Simulation summary

cesium mercury tin sulfide Cs$_2$HgSn$_3$S$_8$ in P2$_1$2$_1$2$_1$, orthorhombic by r2SCAN0 → calculated band gap 3.80 eV; vs experiment: band gap 2.72 eV (orthorhombic)